Simulation summary

1. Al2GaMn (space group I4/mmm): r2SCAN formation energy -0.17 eV per atom
2. Bi6Ca8Sr (space group R-3): r2SCAN (remark: doubtful: it includes the strain energy of another functional's geometry) formation energy -1.04 eV per atom
3. ScZrIn (space group P63/mmc): vdW-DF2 (remark: doubtful: it includes the strain energy of another functional's geometry) formation energy -0.16 eV per atom
4. Al4Ag3Ni5Ti4 (space group P-43m): HSE06 formation energy -0.36 eV per atom